Simulation summary

Crystal, Case, Theory, Remark, 0 K thermochemical threshold energy [eV]
gas-phase electron-impact dissociative ionization WO2Br + e⁻ → Br⁺ + WO2 + 2e⁻, -, B2GP-PLYP-D3(BJ)//ωB97X-D3(BJ), not checked against measurements, 15.97
gas-phase dissociative electron attachment e⁻ + Si(O)Me2 → SiMe2 + O⁻, -, B2GP-PLYP-D3(BJ)//ωB97X-D3(BJ), not checked against measurements, 5.23
"dissociative electron ionisation of an isolated AlH3(CO) molecule into AlH3⁺, neutral CO and 2 outgoing electrons", -, B2GP-PLYP-D3(BJ)//ωB97X-D3(BJ), not checked against measurements, 10.74
gas-phase dissociative electron attachment e⁻ + ZnMe(NC4H8) → ZnMe⁻ + NC4H8, ligand: pyrrolidino, B2GP-PLYP-D3(BJ)//ωB97X-D3(BJ), not checked against measurements, 2.20
electron-induced dipolar dissociation of gaseous CoOI2 into I⁻ and rearranged CoOI⁺, -, r2SCAN-D4//ωB97X-D3(BJ), not checked against measurements; a ground state's spin is unsure; an electronic state is unsure, 7.71
the gas-phase ion-pair formation e⁻ + AlH2(tBu) → AlH(tBu)⁺ + H⁻ + e⁻, -, r2SCAN-D4//ωB97X-D3(BJ), not checked against measurements, 9.24
gas-phase dissociative electron attachment e⁻ + HfCpMe2 → HfCpMe⁻ + CH3, -, CCSD(T)//ωB97X-D3(BJ), not checked against measurements, 2.51
capture of a free electron by vapor-phase GaH(NH3) with dissociation to GaH⁻ + NH3, -, PBE0-D3(BJ)//ωB97X-D3(BJ), not checked against measurements, 0.23
Cl⁻ + TiCl2(NH3)⁺ ion-pair channel of gas-phase TiCl3(NH3) under electron impact, -, CCSD(T)//ωB97X-D3(BJ), not checked against measurements; some of this molecule's thresholds have a large triples correction, 7.82
gas-phase dissociative electron attachment e⁻ + ZrMe2 → ZrMe + CH3⁻, -, r2SCAN-D4//ωB97X-D3(BJ), not checked against measurements; a ground state's spin is unsure, 3.07
gas-phase dissociative electron attachment e⁻ + AlPhCl → AlCl⁻ + Ph, -, CCSD(T)//ωB97X-D3(BJ), not checked against measurements, 1.76
gas-phase dissociative ionization e⁻ + AsH2(OiPr) → AsH2⁺ + OiPr + 2 e⁻, -, CCSD(T)//ωB97X-D3(BJ), not checked against measurements, 12.27